At the PBEsol level, the (100) facet of monoclinic LiAg3Cl4 (lithium silver chloride) (space group C2/m, No. 12) (19.1 Å film) shows an electron affinity (EA) of 4.58 eV.
According to LDA, a two-dimensional crystal of monoclinic HfSn2S6 (hafnium tin sulfide) (space group C2/m, No. 12) (1 layer) has an electron affinity (EA) of 5.91 eV.
According to PBE0@PBE, the (010) surface of LiGaS2 (space group Pna21) (7.9 Å film) has an electron affinity (EA) of 2.72 eV.
According to PBE+D3(BJ), a two-dimensional crystal of monoclinic ordered Bi2S0.5Se0.5Te2 (space group C2/m, No. 12) (2 layers) has an electron affinity (EA) of 4.56 eV.